Computed values

Interstitial H (charge 0; as H on metal; nearest metals Zn at 1.7 Å, Zn at 1.7 Å, Zn at 2.5 Å, Zn at 2.9 Å and Zn at 3.0 Å) in amorphous indium zinc oxide with an atomic In:Zn ratio of 1:5 was studied in r2SCAN (remark: not checked against measurements; a learned potential made the glass; the structure isn't a minimum in HSE06; this form is never the stable one in HSE06), where its square root of the second central moment of the full EPR spectrum due to In, Ga and H hyperfine interactions equals 10.3 mT, its standard deviation of the full EPR spectrum due to In, Ga and H hyperfine splittings excluding the largest-contributing nucleus equals 2.7 mT and its spin participation number divided by the number of atoms in the cell (N ≈ 150) equals 0.069.

Interstitial H (charge 0; as H on metal; nearest metals Zn at 1.6 Å, Zn at 1.7 Å, Ga at 2.6 Å, Zn at 2.7 Å and Zn at 2.9 Å) in amorphous gallium zinc oxide with an atomic Ga:Zn ratio of 1:2 was studied in LAK on r2SCAN geometries (remark: not checked against measurements; a learned potential made the glass; the structure isn't a minimum in HSE06; this form is never the stable one in HSE06), where its square root of the second central moment of the full EPR spectrum due to In, Ga and H hyperfine interactions equals 5.1 mT, its standard deviation of the full EPR spectrum due to In, Ga and H hyperfine splittings excluding the largest-contributing nucleus equals 1.3 mT and its spin participation number divided by the number of atoms in the cell (N ≈ 160) equals 0.082.

An O vacancy holding one H (charge 0; as H on metal; the missing O was bonded to 1 In and 2 Zn; nearest metals Zn at 1.8 Å, Zn at 2.2 Å, Zn at 2.8 Å, In at 3.0 Å and Zn at 3.3 Å) in amorphous 1:1:2 indium-gallium-zinc oxide was studied in HSE06 on r2SCAN geometries (remark: not checked against measurements; a learned potential made the glass; it may ionize in a larger cell; this form is never the stable one in HSE06), where its square root of the second central moment of the full EPR spectrum due to In, Ga and H hyperfine interactions equals 295.5 mT, its standard deviation of the full EPR spectrum due to In, Ga and H hyperfine splittings excluding the largest-contributing nucleus equals 112.0 mT and its spin participation number divided by the number of atoms in the cell (N ≈ 160) equals 0.048.

Within r2SCAN, an O vacancy (charge +1; the missing O was bonded to 2 In and 1 Ga; nearest metals Ga at 1.9 Å, In at 2.0 Å, In at 2.7 Å, In at 3.3 Å and In at 3.5 Å) in amorphous indium gallium oxide with an atomic In:Ga ratio of 2:1 (remark: not checked against measurements; a learned potential made the glass; it may ionize in a larger cell; this form is never the stable one in HSE06) is found to have a square root of the second central moment of the full EPR spectrum due to In, Ga and H hyperfine interactions of 114.4 mT, a standard deviation of the full EPR spectrum due to In, Ga and H hyperfine splittings excluding the largest-contributing nucleus of 51.9 mT and a spin participation number divided by the number of atoms in the cell (N ≈ 180) of 0.052.

An O vacancy (charge +1) in amorphous 1:1:4 indium-gallium-zinc oxide was studied in HSE06 on r2SCAN geometries (remark: not checked against measurements; a learned potential made the glass; such forms are almost never the stable ones; some sites may ionize in a larger cell), where its average overall EPR linewidth (standard deviation) from In, Ga and H hyperfine interactions for 21 sites equals 79.6 mT, its minimum standard deviation of the full EPR spectrum due to In, Ga and H hyperfine coupling among 21 sites equals 3.5 mT, its maximum standard deviation of the full EPR spectrum due to In, Ga and H hyperfine coupling among 21 sites equals 461.4 mT and its standard deviation (1σ) across 21 sites of the overall rms ESR linewidth from In, Ga and H hyperfine coupling equals 106.0 mT.

An O vacancy (charge +1) in amorphous In-Ga-Zn oxide (In:Ga:Zn = 4:2:3) was studied in LAK on r2SCAN geometries (remark: not checked against measurements; a learned potential made the glass; such forms are almost never the stable ones; most sites may ionize in a larger cell), where its average overall EPR linewidth (standard deviation) from In, Ga and H hyperfine interactions for 18 sites equals 207.7 mT, its minimum standard deviation of the full EPR spectrum due to In, Ga and H hyperfine coupling among 18 sites equals 52.7 mT, its maximum standard deviation of the full EPR spectrum due to In, Ga and H hyperfine coupling among 18 sites equals 578.9 mT and its standard deviation (1σ) across 18 sites of the overall rms ESR linewidth from In, Ga and H hyperfine coupling equals 140.7 mT.

Within HSE06 on r2SCAN geometries, interstitial H (charge 0; as H on metal; nearest metals Zn at 1.8 Å, Zn at 1.9 Å, In at 2.1 Å, Zn at 2.1 Å and In at 3.2 Å) in amorphous 5:1:6 indium-gallium-zinc oxide (remark: not checked against measurements; a learned potential made the glass; the structure isn't a minimum in HSE06; this form is never the stable one in HSE06) is found to have a square root of the second central moment of the full EPR spectrum due to In, Ga and H hyperfine interactions of 20.8 mT, a standard deviation of the full EPR spectrum due to In, Ga and H hyperfine splittings excluding the largest-contributing nucleus of 15.4 mT and a spin participation number divided by the number of atoms in the cell (N ≈ 160) of 0.042.

Within r2SCAN, an O vacancy (charge +1; the missing O was bonded to 1 In and 2 Ga; nearest metals Ga at 1.8 Å, In at 2.0 Å, Ga at 2.2 Å, Zn at 3.4 Å and In at 3.6 Å) in amorphous 2:1:1 indium-gallium-zinc oxide (remark: not checked against measurements; a learned potential made the glass; this form is never the stable one in HSE06) is found to have a square root of the second central moment of the full EPR spectrum due to In, Ga and H hyperfine interactions of 107.3 mT, a standard deviation of the full EPR spectrum due to In, Ga and H hyperfine splittings excluding the largest-contributing nucleus of 71.1 mT and a spin participation number divided by the number of atoms in the cell (N ≈ 170) of 0.045.

An O vacancy (charge +1; the missing O was bonded to 2 In and 1 Zn; nearest metals In at 1.9 Å, In at 2.2 Å, Zn at 2.5 Å, Ga at 3.4 Å and Ga at 3.6 Å) in a-InGaZnO₄ was studied in r2SCAN (remark: not checked against measurements; a learned potential made the glass; this form is never the stable one in HSE06), where its square root of the second central moment of the full EPR spectrum due to In, Ga and H hyperfine interactions equals 379.7 mT, its standard deviation of the full EPR spectrum due to In, Ga and H hyperfine splittings excluding the largest-contributing nucleus equals 99.1 mT and its spin participation number divided by the number of atoms in the cell (N ≈ 170) equals 0.039.

Within LAK on r2SCAN geometries, interstitial H (charge 0; as H on metal; nearest metals Zn at 1.7 Å, Zn at 1.8 Å, Zn at 3.1 Å, Zn at 3.3 Å and Ga at 3.3 Å) in amorphous gallium zinc oxide with an atomic Ga:Zn ratio of 1:5 (remark: not checked against measurements; a learned potential made the glass; the structure isn't a minimum in HSE06; this form is never the stable one in HSE06) is found to have a square root of the second central moment of the full EPR spectrum due to In, Ga and H hyperfine interactions of 4.9 mT, a standard deviation of the full EPR spectrum due to In, Ga and H hyperfine splittings excluding the largest-contributing nucleus of 0.6 mT and a spin participation number divided by the number of atoms in the cell (N ≈ 150) of 0.103.

Within r2SCAN, an O vacancy (charge +1; the missing O was bonded to 1 In and 2 Ga; nearest metals Ga at 1.7 Å, Ga at 1.9 Å, In at 2.6 Å, Ga at 3.1 Å and Zn at 3.4 Å) in amorphous 2:1:2 indium-gallium-zinc oxide (remark: not checked against measurements; a learned potential made the glass; this form is never the stable one in HSE06) is found to have a square root of the second central moment of the full EPR spectrum due to In, Ga and H hyperfine interactions of 55.6 mT, a standard deviation of the full EPR spectrum due to In, Ga and H hyperfine splittings excluding the largest-contributing nucleus of 34.2 mT and a spin participation number divided by the number of atoms in the cell (N ≈ 160) of 0.056.

An O vacancy holding one H (charge 0; as H on metal; the missing O was bonded to 2 Ga and 1 Zn; nearest metals Ga at 1.7 Å, Zn at 2.0 Å, Ga at 2.8 Å, Ga at 3.3 Å and Ga at 3.3 Å) in amorphous 1:3:2 indium-gallium-zinc oxide was studied in LAK on r2SCAN geometries (remark: not checked against measurements; a learned potential made the glass; it may ionize in a larger cell; this form is never the stable one in HSE06), where its square root of the second central moment of the full EPR spectrum due to In, Ga and H hyperfine interactions equals 82.6 mT, its standard deviation of the full EPR spectrum due to In, Ga and H hyperfine splittings excluding the largest-contributing nucleus equals 19.8 mT and its spin participation number divided by the number of atoms in the cell (N ≈ 170) equals 0.037.

An O vacancy (charge +1; the missing O was bonded to 1 In and 2 Ga; nearest metals Ga at 1.8 Å, In at 2.1 Å, Ga at 2.6 Å, Ga at 3.4 Å and Ga at 3.7 Å) in amorphous In-Ga-Zn oxide (In:Ga:Zn = 2:3:1) was studied in LAK on r2SCAN geometries (remark: not checked against measurements; a learned potential made the glass; this form is never the stable one in HSE06), where its square root of the second central moment of the full EPR spectrum due to In, Ga and H hyperfine interactions equals 154.4 mT, its standard deviation of the full EPR spectrum due to In, Ga and H hyperfine splittings excluding the largest-contributing nucleus equals 38.7 mT and its spin participation number divided by the number of atoms in the cell (N ≈ 170) equals 0.055.

An O vacancy (charge +1; the missing O was bonded to 1 Ga and 3 Zn; nearest metals Ga at 1.8 Å, Zn at 1.9 Å, Zn at 2.1 Å, Zn at 2.6 Å and Ga at 3.1 Å) in amorphous In-Ga-Zn oxide (In:Ga:Zn = 1:3:6) was studied in HSE06 on r2SCAN geometries (remark: not checked against measurements; a learned potential made the glass; this form is never the stable one in HSE06), where its square root of the second central moment of the full EPR spectrum due to In, Ga and H hyperfine interactions equals 26.7 mT, its standard deviation of the full EPR spectrum due to In, Ga and H hyperfine splittings excluding the largest-contributing nucleus equals 10.8 mT and its spin participation number divided by the number of atoms in the cell (N ≈ 150) equals 0.060.

Within HSE06 on r2SCAN geometries, an O vacancy (charge +1; the missing O was bonded to 3 Ga; nearest metals Ga at 1.7 Å, Ga at 1.9 Å, Ga at 2.1 Å, Ga at 3.0 Å and Ga at 3.5 Å) in amorphous Ga2O3 (remark: not checked against measurements; a learned potential made the glass; this form is never the stable one in HSE06) is found to have a square root of the second central moment of the full EPR spectrum due to In, Ga and H hyperfine interactions of 70.1 mT, a standard deviation of the full EPR spectrum due to In, Ga and H hyperfine splittings excluding the largest-contributing nucleus of 13.4 mT and a spin participation number divided by the number of atoms in the cell (N ≈ 180) of 0.037.

Within HSE06 on r2SCAN geometries, an O vacancy holding two H (charge +1; as H2; the missing O was bonded to 3 Ga; nearest metals Ga at 1.9 Å, Ga at 2.4 Å, Ga at 2.8 Å, Ga at 3.0 Å and Ga at 3.2 Å) in amorphous 1:4:1 indium-gallium-zinc oxide (remark: not checked against measurements; a learned potential made the glass; this form is never the stable one in HSE06) is found to have a square root of the second central moment of the full EPR spectrum due to In, Ga and H hyperfine interactions of 141.8 mT, a standard deviation of the full EPR spectrum due to In, Ga and H hyperfine splittings excluding the largest-contributing nucleus of 10.6 mT and a spin participation number divided by the number of atoms in the cell (N ≈ 170) of 0.021.

An O vacancy (charge +1; the missing O was bonded to 2 In and 1 Zn; nearest metals Zn at 2.0 Å, In at 2.0 Å, In at 2.0 Å, In at 3.6 Å and Zn at 3.6 Å) in amorphous indium zinc oxide with an atomic In:Zn ratio of 2:1 was studied in r2SCAN (remark: not checked against measurements; a learned potential made the glass; the structure isn't a minimum in HSE06; it may ionize in a larger cell; this form is never the stable one in HSE06), where its square root of the second central moment of the full EPR spectrum due to In, Ga and H hyperfine interactions equals 414.7 mT, its standard deviation of the full EPR spectrum due to In, Ga and H hyperfine splittings excluding the largest-contributing nucleus equals 23.4 mT and its spin participation number divided by the number of atoms in the cell (N ≈ 170) equals 0.041.

An O vacancy (charge +1; the missing O was bonded to 2 Ga and 1 Zn; nearest metals Zn at 1.9 Å, Ga at 2.1 Å, Ga at 2.3 Å, Ga at 3.2 Å and Zn at 3.2 Å) in amorphous gallium zinc oxide with an atomic Ga:Zn ratio of 1:1 was studied in HSE06 on r2SCAN geometries (remark: not checked against measurements; a learned potential made the glass; it may ionize in a larger cell; this form is never the stable one in HSE06), where its square root of the second central moment of the full EPR spectrum due to In, Ga and H hyperfine interactions equals 6.7 mT, its standard deviation of the full EPR spectrum due to In, Ga and H hyperfine splittings excluding the largest-contributing nucleus equals 5.6 mT and its spin participation number divided by the number of atoms in the cell (N ≈ 160) equals 0.048.

An O vacancy (charge +1; the missing O was bonded to 3 In; nearest metals In at 1.8 Å, In at 2.3 Å, In at 2.7 Å, In at 3.8 Å and In at 3.9 Å) in amorphous 4:1:1 indium-gallium-zinc oxide was studied in LAK on r2SCAN geometries (remark: not checked against measurements; a learned potential made the glass; it may ionize in a larger cell; this form is never the stable one in HSE06), where its square root of the second central moment of the full EPR spectrum due to In, Ga and H hyperfine interactions equals 213.9 mT, its standard deviation of the full EPR spectrum due to In, Ga and H hyperfine splittings excluding the largest-contributing nucleus equals 127.8 mT and its spin participation number divided by the number of atoms in the cell (N ≈ 170) equals 0.081.

An O vacancy (charge +1; the missing O was bonded to 4 Ga; nearest metals Ga at 1.9 Å, Ga at 2.1 Å, Ga at 2.4 Å, Ga at 2.4 Å and Ga at 3.2 Å) in amorphous indium gallium oxide with an atomic In:Ga ratio of 1:5 was studied in LAK on r2SCAN geometries (remark: not checked against measurements; a learned potential made the glass; this form is never the stable one in HSE06), where its square root of the second central moment of the full EPR spectrum due to In, Ga and H hyperfine interactions equals 106.3 mT, its standard deviation of the full EPR spectrum due to In, Ga and H hyperfine splittings excluding the largest-contributing nucleus equals 23.5 mT and its spin participation number divided by the number of atoms in the cell (N ≈ 180) equals 0.028.

Within LAK on r2SCAN geometries, an O vacancy holding one H (charge 0; as H on metal; the missing O was bonded to 1 In and 2 Ga; nearest metals Ga at 1.9 Å, Ga at 1.9 Å, Zn at 3.0 Å, Ga at 3.1 Å and Ga at 3.2 Å) in amorphous 1:2:1 indium-gallium-zinc oxide (remark: not checked against measurements; a learned potential made the glass; this form is never the stable one in HSE06) is found to have a square root of the second central moment of the full EPR spectrum due to In, Ga and H hyperfine interactions of 560.1 mT, a standard deviation of the full EPR spectrum due to In, Ga and H hyperfine splittings excluding the largest-contributing nucleus of 37.3 mT and a spin participation number divided by the number of atoms in the cell (N ≈ 170) of 0.037.

An O vacancy holding two H (charge +1; as two H on metals; the missing O was bonded to 1 In and 3 Zn; nearest metals Zn at 1.7 Å, In at 1.9 Å, Zn at 2.2 Å, Zn at 2.7 Å and In at 3.2 Å) in amorphous indium zinc oxide with an atomic In:Zn ratio of 1:2 was studied in r2SCAN (remark: not checked against measurements; a learned potential made the glass; this form is never the stable one in HSE06), where its square root of the second central moment of the full EPR spectrum due to In, Ga and H hyperfine interactions equals 24.5 mT, its standard deviation of the full EPR spectrum due to In, Ga and H hyperfine splittings excluding the largest-contributing nucleus equals 12.3 mT and its spin participation number divided by the number of atoms in the cell (N ≈ 160) equals 0.078.

An O vacancy holding one H (charge 0; as H on metal; the missing O was bonded to 2 Ga and 2 Zn; nearest metals Zn at 1.8 Å, Ga at 1.9 Å, Zn at 2.2 Å, Ga at 2.3 Å and Ga at 3.2 Å) in amorphous Ga-Zn oxide (Ga:Zn = 5:1) was studied in LAK on r2SCAN geometries (remark: not checked against measurements; a learned potential made the glass; this form is never the stable one in HSE06), where its square root of the second central moment of the full EPR spectrum due to In, Ga and H hyperfine interactions equals 66.7 mT, its standard deviation of the full EPR spectrum due to In, Ga and H hyperfine splittings excluding the largest-contributing nucleus equals 16.0 mT and its spin participation number divided by the number of atoms in the cell (N ≈ 170) equals 0.041.

An O vacancy (charge +1; the missing O was bonded to 2 In, 1 Ga and 1 Zn; nearest metals Ga at 1.8 Å, In at 2.2 Å, In at 2.6 Å, Zn at 2.7 Å and Ga at 3.7 Å) in amorphous In-Ga-Zn oxide (In:Ga:Zn = 3:1:2) was studied in LAK on r2SCAN geometries (remark: not checked against measurements; a learned potential made the glass; it may ionize in a larger cell; this form is never the stable one in HSE06), where its square root of the second central moment of the full EPR spectrum due to In, Ga and H hyperfine interactions equals 110.4 mT, its standard deviation of the full EPR spectrum due to In, Ga and H hyperfine splittings excluding the largest-contributing nucleus equals 16.3 mT and its spin participation number divided by the number of atoms in the cell (N ≈ 170) equals 0.031.